First-principles data

## rhombohedral ordered ScSe0.5Te0.5 (R-3m)
LDA results
near-Fermi-level density of states (DOS, window half-width ≈ 0.2 eV): 0.542 states/eV per atom
average v_F: 3.410 10⁵ m/s
shear modulus (VRH average): 43.71 GPa
Hill Young's modulus E_H: 112.1 GPa
elastic stiffness constant C11: 137.9 GPa
elastic stiffness constant C12: 51.25 GPa

## monoclinic TaW2MoP4 (C2)
MS-B86bl results
near-Fermi-level density of states (DOS, window half-width ≈ 0.2 eV): 0.483 states/eV per atom

## cubic W7Ge (Pm-3), in the V7Ge lattice
PBEsol results
near-Fermi-level density of states (DOS, window half-width ≈ 0.2 eV): 0.573 states/eV per atom

## tetragonal AuPd2Sn (P4/mmm), in the AuAg2Sn lattice
HSE06 results
near-Fermi-level density of states (DOS, window half-width ≈ 0.2 eV): 0.415 states/eV per atom
average v_F: 6.397 10⁵ m/s